First-principles data

1. TaNbS (#123): r2SCAN meta-GGA mean atomic volume 17.5 A^3/atom
2. LiCuGa2O4 (#4): HSE06 hybrid DFT mean atomic volume 11.4 A^3/atom
3. Ba5Ir2O12 (#166): r2SCAN meta-GGA mean atomic volume 16.0 A^3/atom
4. CsSc3Rh2Sn (#139): r2SCAN meta-GGA mean atomic volume 25.2 A^3/atom
5. KCr15S24 (#10): r2SCAN meta-GGA mean atomic volume 20.5 A^3/atom
6. L21 Fe2NbAl: r2SCAN meta-GGA mean atomic volume 12.7 A^3/atom
7. BaNd2Ir2H12Te (#12): r2SCAN meta-GGA mean atomic volume 12.8 A^3/atom
8. Y2Ni (#156): r2SCAN meta-GGA mean atomic volume 24.6 A^3/atom
9. Ba2TeSe5 (#35): r2SCAN meta-GGA mean atomic volume 29.8 A^3/atom
10. Ba2La8Al2Sb2O3 (#123): r2SCAN+rVV10 mean atomic volume 28.1 A^3/atom
11. OsC3O3F2 (#144): r2SCAN meta-GGA mean atomic volume 20.1 A^3/atom
12. CaMgGaSiAs (#156): r2SCAN meta-GGA mean atomic volume 22.1 A^3/atom
13. In6As2Se5S (#6): r2SCAN+rVV10 mean atomic volume 27.7 A^3/atom
14. Fe3Ni2Si3 (P63/mcm): r2SCAN meta-GGA mean atomic volume 11.2 A^3/atom
15. Sc16Pt48B (#225), treated as non-magnetic: r2SCAN meta-GGA mean atomic volume 15.7 A^3/atom
16. CaGa25SnAs27 (#160): r2SCANh mean atomic volume 23.2 A^3/atom